Computed values

formula	symmetry	method	imaginary dielectric function ε2 (interband only) at 0.5 eV	imaginary dielectric function ε2 (interband only) at 0.75 eV	imaginary dielectric function ε2 (interband only) at 1 eV	imaginary dielectric function ε2 (interband only) at 1.25 eV	imaginary dielectric function ε2 (interband only) at 1.5 eV	imaginary dielectric function ε2 (interband only) at 2 eV
ordered SrIn1.5Al0.5	P3m1, No. 156	r²SCAN	6.6	3.3	12	21	32	39
Al1 Ca1 In5	P4/mmm, No. 123	r²SCAN	116	52	46	39	28	14